Relaxed structures from a DFT study of these cases:
- H2 adsorbed on amorphous TiO2 with 4.1 OH per nm², carrying the product of O-H* + MoO2Br2 → O-MoO2Br* + HBr
- the reaction MoO2Br* + H2 → MoHO2* + HBr on amorphous TiO2 with 4.1 OH per nm², carrying the product of O-H* + MoO2Br2 → O-MoO2Br* + HBr
- the reaction MoO2Br* + H2 → MoHOBr(OH)* on amorphous TiO2 with 4.1 OH per nm², carrying the product of O-H* + MoO2Br2 → O-MoO2Br* + HBr

They can include metastable forms and reference structures, such as a clean host or a free molecule. Learned potentials proposed many of the starting structures, and made any amorphous part.

A slab (BrH7MoO77Ti36), relaxed in r2SCAN+rVV10 with the first 47 atoms held:
122
Lattice="13 0 0 -6.5 11.2583 0 0 0 30" pbc="T T F"
O 7.145 3.862 6
O -3.152 5.491 6.403
O 4.19 3.112 6.476
O 3.922 0.177 6.751
Ti 8.773 4.061 6.781
O -2.293 8.465 6.923
O 9.6 2.466 7.042
Ti 5.65 3.967 7.07
Ti -2.344 6.75 7.476
Ti 3.905 1.723 7.724
O 5.365 5.664 7.66
Ti -2.189 10.043 7.885
O -0.652 6.258 7.987
Ti 9.406 1.253 8.396
O 8.118 4.448 8.43
O 4.618 8.38 8.356
O 4.009 11.092 8.418
O 5.609 2.754 8.466
O 7.615 0.843 8.588
O 2.293 1.978 8.579
O -0.467 9.516 8.633
O -3.709 9.711 8.83
Ti 5.281 6.845 9.042
O 4.681 0.531 9.054
O -3.212 6.684 9.059
O 7.301 7.459 9.077
O 1.489 4.777 9.332
O 6.505 10.214 9.358
Ti 4.756 9.804 9.48
Ti 6.247 1.338 9.596
Ti 8.244 5.801 9.605
Ti 0.102 5.889 9.558
Ti -5.104 9.102 9.731
O 9.808 2.031 9.946
O 3.756 6.204 9.909
Ti 1.299 1.832 10.098
Ti 0.307 9.35 10.187
O 2.165 9.78 10.227
O -0.526 1.768 10.281
O 6.402 5.481 10.282
O 0.693 7.411 10.531
Ti 2.87 4.807 10.566
O -1.097 5.112 10.661
O 4.293 3.589 10.766
O 5.373 8.192 10.752
O -0.17 11.157 10.923
O 1.778 0.325 10.963
O 6.783 2.574 11.084
Ti 10.99 1.427 11.196
O 8.906 5.04 11.155
O 1.798 3.084 11.33
O -1.367 8.974 11.306
O 4.39 10.731 11.264
Ti 5.801 4.262 11.448
O -4.408 8.758 11.431
Ti -2.449 4.949 11.833
Ti 2.674 10.121 11.95
O 10.702 3.067 12.148
O 1.989 5.478 12.106
O 8.791 0.727 12.168
Ti 1.527 7.27 12.302
Ti -2.854 8.6 12.309
O 4.692 5.615 12.365
Ti 5.071 7.528 12.368
O 3.139 8.153 12.372
O 0.948 9.377 12.425
O -2.468 6.775 12.52
Ti 2.18 0.118 12.735
Ti 7.473 1.838 12.679
Ti -0.721 10.398 12.667
O -2.682 10.577 12.765
O 6.8 7.022 12.999
O 11.922 1.198 13.078
Ti 1.869 3.453 13.204
O 6.304 3.914 13.329
O 5.479 9.033 13.442
O 6.284 0.735 13.478
O 2.242 1.69 13.541
O -5.558 10.389 13.647
O -2.234 4.772 13.804
O 0.609 6.955 13.824
Ti -1.456 3.018 13.881
Ti 5.45 10.844 13.933
O 0.267 3.602 13.966
O -3.772 8.21 14.044
Ti 7.314 8.4 14.011
O 8.361 2.634 14.136
O -1.08 9.162 14.072
O 3.51 10.535 14.052
O 3.234 4.08 14.246
Ti 4.756 4.994 14.193
Ti -2.998 6.448 14.369
O 4.378 6.747 14.658
O 8.467 5.679 14.913
H 7.123 0.419 15.03
Ti 7.45 4.192 15.033
Ti -0.072 8.05 15.082
O 10.783 2.396 15.359
O 1.368 9.073 15.468
O 7.88 0.433 15.644
O -1.733 6.913 15.603
O 5.858 4.71 15.684
O 6.723 8.164 15.698
Ti 2.777 10.169 15.682
O 5.794 11.15 15.687
Ti 9.059 1.959 15.827
Ti 5.017 7.597 16.153
H 6.309 10.484 16.164
O 8.171 3.316 16.528
O 3.967 9.024 16.466
O 9.846 0.436 16.875
H 10.816 0.451 16.926
O -0.031 7.535 17.042
O -1.72 4.654 17.226
H 5.347 5.692 17.588
Mo -1.636 6.304 17.561
O 4.958 6.576 17.626
H 0.663 7.758 17.67
O -3.183 6.835 17.956
Br -0.52 6.325 19.745
H -5.199 10.875 21.083
H -5.654 10.335 21.307

A slab (BrH5MoO77Ti36), relaxed in r2SCAN+rVV10 with the first 47 atoms held:
120
Lattice="13 0 0 -6.5 11.2583 0 0 0 30" pbc="T T F"
O 7.145 3.862 6
O -3.152 5.491 6.403
O 4.19 3.112 6.476
O 3.922 0.177 6.751
Ti 8.773 4.061 6.781
O -2.293 8.465 6.923
O 9.6 2.466 7.042
Ti 5.65 3.967 7.07
Ti -2.344 6.75 7.476
Ti 3.905 1.723 7.724
O 5.365 5.664 7.66
Ti -2.189 10.043 7.885
O -0.652 6.258 7.987
Ti 9.406 1.253 8.396
O 8.118 4.448 8.43
O 4.618 8.38 8.356
O 4.009 11.092 8.418
O 5.609 2.754 8.466
O 7.615 0.843 8.588
O 2.293 1.978 8.579
O -0.467 9.516 8.633
O -3.709 9.711 8.83
Ti 5.281 6.845 9.042
O 4.681 0.531 9.054
O -3.212 6.684 9.059
O 7.301 7.459 9.077
O 1.489 4.777 9.332
O 6.505 10.214 9.358
Ti 4.756 9.804 9.48
Ti 6.247 1.338 9.596
Ti 8.244 5.801 9.605
Ti 0.102 5.889 9.558
Ti -5.104 9.102 9.731
O 9.808 2.031 9.946
O 3.756 6.204 9.909
Ti 1.299 1.832 10.098
Ti 0.307 9.35 10.187
O 2.165 9.78 10.227
O -0.526 1.768 10.281
O 6.402 5.481 10.282
O 0.693 7.411 10.531
Ti 2.87 4.807 10.566
O -1.097 5.112 10.661
O 4.293 3.589 10.766
O 5.373 8.192 10.752
O -0.17 11.157 10.923
O 1.778 0.325 10.963
O 6.783 2.575 11.083
Ti 10.99 1.426 11.196
O 8.906 5.041 11.155
O 1.797 3.084 11.331
O -1.364 8.973 11.311
O 4.39 10.731 11.263
Ti 5.802 4.261 11.448
O -4.412 8.754 11.431
Ti -2.448 4.948 11.833
Ti 2.674 10.121 11.95
O 10.702 3.066 12.148
O 1.989 5.478 12.106
O 8.79 0.726 12.169
Ti 1.527 7.271 12.303
Ti -2.858 8.597 12.305
O 4.693 5.615 12.366
Ti 5.072 7.529 12.368
O 3.139 8.153 12.373
O 0.949 9.377 12.426
O -2.466 6.775 12.52
Ti 2.183 0.121 12.735
Ti 7.472 1.839 12.678
Ti -0.721 10.398 12.67
O -2.682 10.571 12.766
O 6.802 7.022 12.999
O 11.924 1.198 13.077
Ti 1.871 3.455 13.204
O 6.307 3.913 13.328
O 5.484 9.035 13.44
O 6.281 0.739 13.476
O 2.248 1.692 13.541
O -5.554 10.392 13.646
O -2.23 4.772 13.804
O 0.605 6.958 13.823
Ti -1.454 3.018 13.881
Ti 5.453 10.845 13.933
O 0.269 3.602 13.968
O -3.767 8.211 14.042
Ti 7.319 8.403 14.007
O 8.363 2.633 14.136
O -1.062 9.18 14.092
O 3.514 10.533 14.053
O 3.234 4.084 14.247
Ti 4.759 4.995 14.193
Ti -2.995 6.448 14.37
O 4.385 6.748 14.661
O 8.47 5.679 14.915
H 7.126 0.412 15.027
Ti 7.454 4.19 15.032
Ti -0.066 8.05 15.089
O 10.784 2.394 15.357
O 1.384 9.059 15.482
O 7.885 0.426 15.639
O -1.733 6.918 15.604
O 5.861 4.705 15.684
O 6.733 8.169 15.696
Ti 2.785 10.165 15.685
O 5.799 11.154 15.686
Ti 9.06 1.956 15.825
Ti 5.029 7.599 16.153
H 6.314 10.486 16.162
O 8.172 3.312 16.527
O 3.982 9.028 16.471
O 9.848 0.436 16.876
H 10.818 0.454 16.927
O -0.03 7.528 17.048
O -1.771 4.662 17.213
H 5.366 5.69 17.579
Mo -1.642 6.307 17.563
O 4.983 6.576 17.626
H 0.666 7.744 17.676
O -3.171 6.875 17.976
Br -0.5 6.269 19.733

A slab (H6MoO77Ti36), relaxed in r2SCAN+rVV10 with the first 47 atoms held:
120
Lattice="13 0 0 -6.5 11.2583 0 0 0 30" pbc="T T F"
O 7.145 3.862 6
O -3.152 5.491 6.403
O 4.19 3.112 6.476
O 3.922 0.177 6.751
Ti 8.773 4.061 6.781
O -2.293 8.465 6.923
O 9.6 2.466 7.042
Ti 5.65 3.967 7.07
Ti -2.344 6.75 7.476
Ti 3.905 1.723 7.724
O 5.365 5.664 7.66
Ti -2.189 10.043 7.885
O -0.652 6.258 7.987
Ti 9.406 1.253 8.396
O 8.118 4.448 8.43
O 4.618 8.38 8.356
O 4.009 11.092 8.418
O 5.609 2.754 8.466
O 7.615 0.843 8.588
O 2.293 1.978 8.579
O -0.467 9.516 8.633
O -3.709 9.711 8.83
Ti 5.281 6.845 9.042
O 4.681 0.531 9.054
O -3.212 6.684 9.059
O 7.301 7.459 9.077
O 1.489 4.777 9.332
O 6.505 10.214 9.358
Ti 4.756 9.804 9.48
Ti 6.247 1.338 9.596
Ti 8.244 5.801 9.605
Ti 0.102 5.889 9.558
Ti -5.104 9.102 9.731
O 9.808 2.031 9.946
O 3.756 6.204 9.909
Ti 1.299 1.832 10.098
Ti 0.307 9.35 10.187
O 2.165 9.78 10.227
O -0.526 1.768 10.281
O 6.402 5.481 10.282
O 0.693 7.411 10.531
Ti 2.87 4.807 10.566
O -1.097 5.112 10.661
O 4.293 3.589 10.766
O 5.373 8.192 10.752
O -0.17 11.157 10.923
O 1.778 0.325 10.963
O 6.784 2.575 11.085
Ti 10.99 1.426 11.196
O 8.905 5.041 11.155
O 1.797 3.084 11.33
O -1.363 8.974 11.312
O 4.391 10.73 11.264
Ti 5.802 4.261 11.448
O -4.415 8.755 11.432
Ti -2.449 4.949 11.832
Ti 2.674 10.12 11.949
O 10.701 3.067 12.148
O 1.989 5.478 12.106
O 8.793 0.725 12.17
Ti 1.526 7.271 12.303
Ti -2.86 8.598 12.302
O 4.691 5.616 12.364
Ti 5.071 7.529 12.368
O 3.14 8.153 12.372
O 0.95 9.374 12.426
O -2.467 6.777 12.514
Ti 2.184 0.121 12.735
Ti 7.474 1.836 12.679
Ti -0.72 10.392 12.676
O -2.682 10.569 12.768
O 6.801 7.021 13
O 11.924 1.199 13.077
Ti 1.872 3.455 13.204
O 6.303 3.918 13.33
O 5.484 9.036 13.439
O 6.284 0.736 13.477
O 2.251 1.692 13.54
O -5.555 10.393 13.646
O -2.228 4.775 13.801
O 0.605 6.957 13.825
Ti -1.454 3.019 13.879
Ti 5.454 10.847 13.933
O 0.27 3.599 13.967
O -3.769 8.213 14.038
Ti 7.316 8.403 14.006
O 8.359 2.635 14.136
O -1.059 9.177 14.098
O 3.516 10.534 14.054
O 3.234 4.086 14.248
Ti 4.757 4.998 14.192
Ti -2.997 6.451 14.365
O 4.382 6.753 14.655
O 8.476 5.679 14.925
H 7.128 0.415 15.026
Ti 7.45 4.194 15.032
Ti -0.058 8.046 15.097
O 10.779 2.4 15.354
O 1.384 9.062 15.482
O 7.886 0.429 15.639
O -1.752 6.917 15.615
O 5.861 4.717 15.684
O 6.731 8.166 15.695
Ti 2.787 10.17 15.685
O 5.798 11.158 15.685
Ti 9.058 1.961 15.828
Ti 5.026 7.6 16.15
H 6.314 10.495 16.166
O 8.165 3.316 16.526
O 3.981 9.029 16.471
O 9.848 0.44 16.877
H 10.818 0.462 16.932
O 0.011 7.467 17.03
O -1.701 4.559 17.36
Mo -1.613 6.24 17.536
H 5.355 5.691 17.577
O 4.968 6.576 17.621
H 0.738 7.657 17.628
O -2.991 6.829 18.308
H -0.569 6.238 18.895

A slab (BrH7MoO77Ti36), relaxed in r2SCAN+rVV10 with the first 47 atoms held:
122
Lattice="13 0 0 -6.5 11.2583 0 0 0 30" pbc="T T F"
O 7.145 3.862 6
O -3.152 5.491 6.403
O 4.19 3.112 6.476
O 3.922 0.177 6.751
Ti 8.773 4.061 6.781
O -2.293 8.465 6.923
O 9.6 2.466 7.042
Ti 5.65 3.967 7.07
Ti -2.344 6.75 7.476
Ti 3.905 1.723 7.724
O 5.365 5.664 7.66
Ti -2.189 10.043 7.885
O -0.652 6.258 7.987
Ti 9.406 1.253 8.396
O 8.118 4.448 8.43
O 4.618 8.38 8.356
O 4.009 11.092 8.418
O 5.609 2.754 8.466
O 7.615 0.843 8.588
O 2.293 1.978 8.579
O -0.467 9.516 8.633
O -3.709 9.711 8.83
Ti 5.281 6.845 9.042
O 4.681 0.531 9.054
O -3.212 6.684 9.059
O 7.301 7.459 9.077
O 1.489 4.777 9.332
O 6.505 10.214 9.358
Ti 4.756 9.804 9.48
Ti 6.247 1.338 9.596
Ti 8.244 5.801 9.605
Ti 0.102 5.889 9.558
Ti -5.104 9.102 9.731
O 9.808 2.031 9.946
O 3.756 6.204 9.909
Ti 1.299 1.832 10.098
Ti 0.307 9.35 10.187
O 2.165 9.78 10.227
O -0.526 1.768 10.281
O 6.402 5.481 10.282
O 0.693 7.411 10.531
Ti 2.87 4.807 10.566
O -1.097 5.112 10.661
O 4.293 3.589 10.766
O 5.373 8.192 10.752
O -0.17 11.157 10.923
O 1.778 0.325 10.963
O 6.784 2.575 11.083
Ti 10.99 1.426 11.196
O 8.906 5.041 11.155
O 1.797 3.084 11.33
O -1.364 8.973 11.312
O 4.39 10.73 11.263
Ti 5.801 4.262 11.448
O -4.413 8.754 11.432
Ti -2.448 4.948 11.833
Ti 2.674 10.119 11.95
O 10.702 3.066 12.148
O 1.989 5.478 12.107
O 8.792 0.725 12.169
Ti 1.526 7.271 12.304
Ti -2.859 8.597 12.304
O 4.693 5.616 12.366
Ti 5.072 7.529 12.368
O 3.139 8.153 12.374
O 0.949 9.377 12.425
O -2.466 6.775 12.519
Ti 2.184 0.121 12.735
Ti 7.474 1.838 12.677
Ti -0.72 10.398 12.67
O -2.682 10.57 12.766
O 6.802 7.023 12.998
O 11.924 1.198 13.076
Ti 1.871 3.455 13.204
O 6.305 3.915 13.329
O 5.484 9.036 13.44
O 6.282 0.739 13.476
O 2.25 1.692 13.54
O -5.554 10.392 13.647
O -2.229 4.773 13.803
O 0.604 6.96 13.824
Ti -1.454 3.018 13.88
Ti 5.453 10.845 13.933
O 0.269 3.599 13.967
O -3.767 8.212 14.041
Ti 7.319 8.403 14.006
O 8.362 2.634 14.134
O -1.06 9.182 14.095
O 3.515 10.533 14.054
O 3.234 4.085 14.248
Ti 4.759 4.996 14.194
Ti -2.996 6.448 14.368
O 4.386 6.749 14.66
O 8.47 5.679 14.913
H 7.125 0.413 15.025
Ti 7.453 4.191 15.032
Ti -0.067 8.051 15.092
O 10.783 2.393 15.356
O 1.385 9.056 15.487
O 7.884 0.426 15.637
O -1.735 6.918 15.604
O 5.862 4.708 15.684
O 6.733 8.168 15.695
Ti 2.786 10.165 15.685
O 5.799 11.156 15.686
Ti 9.059 1.956 15.824
Ti 5.03 7.599 16.153
H 6.316 10.49 16.163
O 8.172 3.312 16.526
O 3.984 9.028 16.47
O 9.847 0.435 16.876
H 10.817 0.453 16.927
O -0.042 7.537 17.054
O -1.765 4.662 17.213
H 5.366 5.69 17.579
Mo -1.651 6.308 17.561
O 4.984 6.577 17.626
H 0.655 7.75 17.682
O -3.187 6.863 17.966
H 4.249 1.013 19.708
Br -0.519 6.281 19.737
H 3.72 1.516 19.844

A slab (BrH7MoO77Ti36), relaxed in r2SCAN+rVV10 with the first 47 atoms held:
122
Lattice="13 0 0 -6.5 11.2583 0 0 0 30" pbc="T T F"
O 7.145 3.862 6
O -3.152 5.491 6.403
O 4.19 3.112 6.476
O 3.922 0.177 6.751
Ti 8.773 4.061 6.781
O -2.293 8.465 6.923
O 9.6 2.466 7.042
Ti 5.65 3.967 7.07
Ti -2.344 6.75 7.476
Ti 3.905 1.723 7.724
O 5.365 5.664 7.66
Ti -2.189 10.043 7.885
O -0.652 6.258 7.987
Ti 9.406 1.253 8.396
O 8.118 4.448 8.43
O 4.618 8.38 8.356
O 4.009 11.092 8.418
O 5.609 2.754 8.466
O 7.615 0.843 8.588
O 2.293 1.978 8.579
O -0.467 9.516 8.633
O -3.709 9.711 8.83
Ti 5.281 6.845 9.042
O 4.681 0.531 9.054
O -3.212 6.684 9.059
O 7.301 7.459 9.077
O 1.489 4.777 9.332
O 6.505 10.214 9.358
Ti 4.756 9.804 9.48
Ti 6.247 1.338 9.596
Ti 8.244 5.801 9.605
Ti 0.102 5.889 9.558
Ti -5.104 9.102 9.731
O 9.808 2.031 9.946
O 3.756 6.204 9.909
Ti 1.299 1.832 10.098
Ti 0.307 9.35 10.187
O 2.165 9.78 10.227
O -0.526 1.768 10.281
O 6.402 5.481 10.282
O 0.693 7.411 10.531
Ti 2.87 4.807 10.566
O -1.097 5.112 10.661
O 4.293 3.589 10.766
O 5.373 8.192 10.752
O -0.17 11.157 10.923
O 1.778 0.325 10.963
O 6.784 2.575 11.083
Ti 10.99 1.427 11.196
O 8.907 5.042 11.155
O 1.797 3.084 11.331
O -1.364 8.974 11.313
O 4.39 10.731 11.263
Ti 5.801 4.262 11.448
O -4.414 8.754 11.432
Ti -2.447 4.949 11.834
Ti 2.674 10.121 11.95
O 10.702 3.067 12.149
O 1.988 5.478 12.106
O 8.792 0.726 12.169
Ti 1.527 7.271 12.303
Ti -2.86 8.597 12.304
O 4.692 5.616 12.365
Ti 5.072 7.529 12.368
O 3.14 8.152 12.373
O 0.95 9.376 12.425
O -2.465 6.776 12.521
Ti 2.183 0.12 12.735
Ti 7.474 1.839 12.678
Ti -0.721 10.397 12.672
O -2.683 10.57 12.768
O 6.801 7.021 13
O 11.922 1.197 13.078
Ti 1.87 3.453 13.204
O 6.304 3.914 13.329
O 5.484 9.035 13.44
O 6.282 0.74 13.476
O 2.249 1.691 13.54
O -5.555 10.391 13.648
O -2.226 4.775 13.804
O 0.604 6.959 13.823
Ti -1.455 3.018 13.882
Ti 5.453 10.845 13.934
O 0.269 3.598 13.97
O -3.768 8.212 14.041
Ti 7.317 8.401 14.009
O 8.363 2.636 14.133
O -1.058 9.183 14.096
O 3.515 10.531 14.053
O 3.233 4.085 14.247
Ti 4.757 4.997 14.193
Ti -2.994 6.449 14.371
O 4.379 6.75 14.659
O 8.473 5.678 14.915
H 7.127 0.414 15.02
Ti 7.451 4.192 15.03
Ti -0.063 8.05 15.091
O 10.782 2.397 15.359
O 1.384 9.058 15.487
O 7.886 0.427 15.633
O -1.738 6.93 15.608
O 5.861 4.715 15.682
O 6.73 8.163 15.696
Ti 2.786 10.166 15.685
O 5.796 11.155 15.687
Ti 9.057 1.957 15.824
Ti 5.025 7.596 16.153
H 6.31 10.489 16.166
O 8.163 3.309 16.525
O 3.983 9.028 16.47
O 9.845 0.437 16.876
H 10.816 0.455 16.927
O -0.015 7.503 17.044
O -1.86 4.687 17.222
H 5.354 5.686 17.581
Mo -1.658 6.326 17.568
O 4.972 6.574 17.626
H 0.689 7.705 17.667
O -3.155 6.959 18.001
H 3.564 0.953 18.617
H 3.211 1.385 19.106
Br -0.493 6.236 19.725

A slab (BrH5MoO77Ti36), relaxed in r2SCAN+rVV10 with the first 47 atoms held:
120
Lattice="13 0 0 -6.5 11.2583 0 0 0 30" pbc="T T F"
O 7.145 3.862 6
O -3.152 5.491 6.403
O 4.19 3.112 6.476
O 3.922 0.177 6.751
Ti 8.773 4.061 6.781
O -2.293 8.465 6.923
O 9.6 2.466 7.042
Ti 5.65 3.967 7.07
Ti -2.344 6.75 7.476
Ti 3.905 1.723 7.724
O 5.365 5.664 7.66
Ti -2.189 10.043 7.885
O -0.652 6.258 7.987
Ti 9.406 1.253 8.396
O 8.118 4.448 8.43
O 4.618 8.38 8.356
O 4.009 11.092 8.418
O 5.609 2.754 8.466
O 7.615 0.843 8.588
O 2.293 1.978 8.579
O -0.467 9.516 8.633
O -3.709 9.711 8.83
Ti 5.281 6.845 9.042
O 4.681 0.531 9.054
O -3.212 6.684 9.059
O 7.301 7.459 9.077
O 1.489 4.777 9.332
O 6.505 10.214 9.358
Ti 4.756 9.804 9.48
Ti 6.247 1.338 9.596
Ti 8.244 5.801 9.605
Ti 0.102 5.889 9.558
Ti -5.104 9.102 9.731
O 9.808 2.031 9.946
O 3.756 6.204 9.909
Ti 1.299 1.832 10.098
Ti 0.307 9.35 10.187
O 2.165 9.78 10.227
O -0.526 1.768 10.281
O 6.402 5.481 10.282
O 0.693 7.411 10.531
Ti 2.87 4.807 10.566
O -1.097 5.112 10.661
O 4.293 3.589 10.766
O 5.373 8.192 10.752
O -0.17 11.157 10.923
O 1.778 0.325 10.963
O 6.783 2.575 11.083
Ti 10.99 1.427 11.196
O 8.907 5.041 11.155
O 1.797 3.084 11.331
O -1.365 8.973 11.311
O 4.39 10.731 11.264
Ti 5.801 4.261 11.448
O -4.413 8.754 11.431
Ti -2.448 4.949 11.834
Ti 2.673 10.122 11.95
O 10.702 3.067 12.148
O 1.989 5.478 12.106
O 8.79 0.726 12.169
Ti 1.528 7.271 12.302
Ti -2.859 8.597 12.305
O 4.693 5.615 12.366
Ti 5.072 7.529 12.368
O 3.14 8.152 12.373
O 0.95 9.376 12.425
O -2.466 6.775 12.521
Ti 2.183 0.12 12.735
Ti 7.472 1.838 12.679
Ti -0.721 10.396 12.672
O -2.683 10.571 12.767
O 6.801 7.022 13
O 11.924 1.198 13.077
Ti 1.87 3.454 13.204
O 6.306 3.913 13.328
O 5.482 9.034 13.441
O 6.281 0.738 13.476
O 2.247 1.692 13.541
O -5.555 10.391 13.646
O -2.23 4.773 13.804
O 0.606 6.957 13.822
Ti -1.454 3.018 13.881
Ti 5.451 10.845 13.932
O 0.269 3.602 13.969
O -3.768 8.211 14.042
Ti 7.317 8.402 14.008
O 8.361 2.633 14.136
O -1.062 9.177 14.091
O 3.513 10.533 14.053
O 3.234 4.083 14.247
Ti 4.758 4.995 14.193
Ti -2.995 6.448 14.37
O 4.383 6.748 14.66
O 8.47 5.679 14.916
H 7.125 0.413 15.026
Ti 7.453 4.19 15.033
Ti -0.065 8.046 15.089
O 10.782 2.392 15.356
O 1.38 9.059 15.484
O 7.884 0.427 15.639
O -1.736 6.923 15.606
O 5.861 4.708 15.684
O 6.731 8.168 15.697
Ti 2.784 10.165 15.685
O 5.797 11.153 15.686
Ti 9.059 1.956 15.825
Ti 5.027 7.598 16.153
H 6.312 10.484 16.162
O 8.17 3.311 16.527
O 3.98 9.027 16.47
O 9.847 0.435 16.876
H 10.818 0.453 16.926
O -0.012 7.495 17.04
O -1.816 4.662 17.201
H 5.362 5.69 17.581
Mo -1.643 6.301 17.561
O 4.977 6.576 17.626
H 0.69 7.699 17.665
O -3.153 6.904 17.993
Br -0.481 6.215 19.719

A slab (BrH5MoO77Ti36), relaxed in r2SCAN+rVV10 with the first 47 atoms held:
120
Lattice="13 0 0 -6.5 11.2583 0 0 0 30" pbc="T T F"
O 7.145 3.862 6
O -3.152 5.491 6.403
O 4.19 3.112 6.476
O 3.922 0.177 6.751
Ti 8.773 4.061 6.781
O -2.293 8.465 6.923
O 9.6 2.466 7.042
Ti 5.65 3.967 7.07
Ti -2.344 6.75 7.476
Ti 3.905 1.723 7.724
O 5.365 5.664 7.66
Ti -2.189 10.043 7.885
O -0.652 6.258 7.987
Ti 9.406 1.253 8.396
O 8.118 4.448 8.43
O 4.618 8.38 8.356
O 4.009 11.092 8.418
O 5.609 2.754 8.466
O 7.615 0.843 8.588
O 2.293 1.978 8.579
O -0.467 9.516 8.633
O -3.709 9.711 8.83
Ti 5.281 6.845 9.042
O 4.681 0.531 9.054
O -3.212 6.684 9.059
O 7.301 7.459 9.077
O 1.489 4.777 9.332
O 6.505 10.214 9.358
Ti 4.756 9.804 9.48
Ti 6.247 1.338 9.596
Ti 8.244 5.801 9.605
Ti 0.102 5.889 9.558
Ti -5.104 9.102 9.731
O 9.808 2.031 9.946
O 3.756 6.204 9.909
Ti 1.299 1.832 10.098
Ti 0.307 9.35 10.187
O 2.165 9.78 10.227
O -0.526 1.768 10.281
O 6.402 5.481 10.282
O 0.693 7.411 10.531
Ti 2.87 4.807 10.566
O -1.097 5.112 10.661
O 4.293 3.589 10.766
O 5.373 8.192 10.752
O -0.17 11.157 10.923
O 1.778 0.325 10.963
O 6.784 2.576 11.084
Ti 10.99 1.426 11.196
O 8.907 5.042 11.155
O 1.797 3.084 11.33
O -1.364 8.973 11.314
O 4.391 10.73 11.263
Ti 5.801 4.262 11.448
O -4.415 8.753 11.431
Ti -2.447 4.949 11.834
Ti 2.674 10.12 11.95
O 10.701 3.067 12.149
O 1.989 5.478 12.107
O 8.793 0.725 12.169
Ti 1.527 7.271 12.304
Ti -2.86 8.596 12.303
O 4.691 5.616 12.365
Ti 5.073 7.529 12.368
O 3.14 8.152 12.373
O 0.95 9.376 12.425
O -2.465 6.775 12.52
Ti 2.184 0.12 12.735
Ti 7.475 1.837 12.677
Ti -0.721 10.397 12.672
O -2.682 10.568 12.768
O 6.802 7.021 13
O 11.923 1.197 13.077
Ti 1.871 3.454 13.204
O 6.303 3.917 13.33
O 5.485 9.035 13.44
O 6.282 0.74 13.475
O 2.252 1.692 13.539
O -5.554 10.392 13.647
O -2.226 4.774 13.804
O 0.604 6.96 13.823
Ti -1.455 3.018 13.881
Ti 5.453 10.845 13.933
O 0.27 3.596 13.969
O -3.766 8.212 14.04
Ti 7.319 8.402 14.008
O 8.362 2.636 14.133
O -1.054 9.188 14.101
O 3.516 10.532 14.053
O 3.233 4.085 14.248
Ti 4.758 4.997 14.193
Ti -2.993 6.448 14.37
O 4.383 6.751 14.659
O 8.472 5.678 14.915
H 7.126 0.412 15.023
Ti 7.451 4.192 15.031
Ti -0.062 8.051 15.094
O 10.782 2.398 15.359
O 1.389 9.055 15.49
O 7.886 0.426 15.635
O -1.736 6.927 15.606
O 5.861 4.714 15.684
O 6.733 8.165 15.696
Ti 2.788 10.166 15.686
O 5.799 11.157 15.686
Ti 9.058 1.957 15.824
Ti 5.029 7.597 16.153
H 6.31 10.49 16.166
O 8.164 3.31 16.525
O 3.988 9.03 16.47
O 9.847 0.438 16.876
H 10.817 0.457 16.927
O -0.025 7.516 17.048
O -1.856 4.693 17.232
H 5.355 5.689 17.58
Mo -1.666 6.336 17.57
O 4.974 6.576 17.626
H 0.674 7.725 17.675
O -3.172 6.96 17.985
Br -0.515 6.269 19.734
